When CdSnSbBi [#25] (-3% biaxial strain in the (100) plane) is calculated with r²SCAN, the theoretical energy band gap is 0.00 eV.
We ran PBEsol on MgCdCu<sub>4</sub>Si<sub>2</sub>Se<sub>8</sub> [#6] (+2% biaxial strain in the (001) plane) and found that its theoretical energy band gap is 0.49 eV.
When PbSiP<sub>2</sub> [#156] (-1.6% biaxial strain in the (0001) plane) is calculated with HSEsol (remark: doubtful: the step to a band edge, which was taken from another method's bands, may not hold here), the theoretical energy band gap is 0.49 eV.
We ran LDA on CrNi4 [I4/m] (on the lattice of NbNi4) and found that its theoretical energy band gap is 0.00 eV.
We ran SCAN on a sheet of Sn<sub>2</sub>SO (-1% biaxial strain in its plane) and found that its theoretical energy band gap is 1.66 eV.
We ran PBE on a sheet of BiSb<sub>3</sub>Te<sub>6</sub> and found that its theoretical energy band gap is 0.71 eV.
We ran r²SCAN on ordered Hg<sub>0.5</sub>Cd<sub>0.5</sub>Te [#160] (on the lattice of HgZnTe2) and found that its theoretical energy band gap is 0.42 eV.
When MgTiS3 [P1] (+0.75% shear strain between [100] and [010]) is calculated with LDA (remark: doubtful: the gap is so narrow that the bands may be crossed or inverted), the theoretical energy band gap is 0.04 eV.
When WSiC<sub>2</sub> [#186] is calculated with LAK, the theoretical energy band gap is 0.00 eV.
When Zr<sub>2</sub>AlC MAX phase [#194] (+0.5% uniaxial strain along [0001]) is calculated with WC, the theoretical energy band gap is 0.00 eV.
When ordered Cd<sub>0.125</sub>Zn<sub>0.875</sub>Te [#160] (+2% biaxial strain in the (0001) plane) is calculated with PBE, the theoretical energy band gap is 0.78 eV.
When PdTeSe [#156] (+2% biaxial strain in the (11-20) plane, other dimensions held) is calculated with rev-vdW-DF2, the theoretical energy band gap is 0.00 eV.
We ran PBEsol on tantalum vanadium molybdenum oxide (TaVMoO<sub>8</sub>) [#8] (-0.75% biaxial strain in the (010) plane) and found that its theoretical energy band gap is 1.08 eV.
When Cd3S2Se [I-4m2] is calculated with SCAN, the theoretical energy band gap is 1.23 eV.
When YIn3N4 [Cmmm] (+1.5% biaxial strain in the (100) plane) is calculated with PBE, the theoretical energy band gap is 0.00 eV.
We ran r²SCAN on zirconium titanium nitride (ZrTi<sub>2</sub>N<sub>3</sub>) [#164] (on the lattice of ZrV2N3) and found that its theoretical energy band gap is 0.00 eV.
We ran LAK on tungsten chromium nitride (WCrN<sub>2</sub>) [#156] (remark: doubtful) and found that its theoretical energy band gap is 0.00 eV.
We ran LDA on CdZn5S3Se3 [Cm] (+3% biaxial strain in the (100) plane, other dimensions held) and found that its theoretical energy band gap is 0.95 eV.
We ran AM05 on Ga<sub>6</sub>AlP<sub>3</sub>As<sub>4</sub> [#160] (-1.5% uniaxial strain along [11-20]) and found that its theoretical energy band gap is 1.04 eV.
We ran PBEsol on SrSnHfZrO<sub>6</sub> [#160] and found that its theoretical energy band gap is 3.19 eV.
We ran HSE06@PBE on yttrium gallium aluminum nitride (YGaAlN<sub>3</sub>) [#4] (+0.8% uniaxial strain along [010]) and found that its theoretical energy band gap is 3.84 eV.
We ran HSE06 on ordered W<sub>0.5</sub>Mo<sub>0.5</sub>O<sub>3</sub> [#38] and found that its theoretical energy band gap is 2.52 eV.
When Sb3As5O12 [P1] is calculated with PBEsol+D3, the theoretical energy band gap is 3.14 eV.
We ran HSE06 on hexagonal perovskite RbNiCl<sub>3</sub> (-3% biaxial strain in the (0001) plane) and found that its theoretical energy band gap is 3.86 eV.